Computed values

| formula | symmetry | case | method | result | experimental value |
|---|---|---|---|---|---|
| Cd<sub>4</sub>SSe<sub>3</sub> | Pmm2, No. 25 | - | GLLB-SC | hole mass (harmonic mean over directions) 0.311 m_e | - |
| Hf<sub>3</sub>Si<sub>2</sub> | P4/mbm, No. 127 | - | DFT (PBEsol) | density of states within about 0.2 eV of the Fermi level 0.708 states/eV per atom; shear modulus (Hill average) 101.6 GPa; Young's modulus (Hill average) 249.1 GPa; elastic constant C11 309.8 GPa; elastic constant C12 62.76 GPa; elastic constant C13 105.7 GPa | - |
| B<sub>12</sub>Zr | Fm-3m, No. 225 | +1% equibiaxial strain in (001) | DFT (r2SCAN) | density 3.579 g/cm³; mean distance to the nearest neighbour 1.770 Å; shortest distance from Zr to its first shell of neighbours 2.739 Å; longest distance from Zr to its first shell of neighbours 2.772 Å; strain normal to the (001) plane -0.487 % | unstrained B12Zr (cubic, Fm-3m): density 3.63 g/cm³ (from X-rays) |
| Hf<sub>3</sub>S<sub>2</sub>Te<sub>4</sub> | P3m1, No. 156 | - | MS-PBEl | density of states within about 0.2 eV of the Fermi level 0.165 states/eV per atom | - |